First-principles data

compound; system; theory; remark; minimum segregation energy over all sites, relative to an interstitial site in bulk Ru (negative if bound) [eV]
N at the [0001] Σ13 (31-40) symmetric tilt grain boundary in hcp Ru; solute coverage of one atom per 0.83 nm²; r2SCAN meta-GGA; this method missed its lab check; -1.52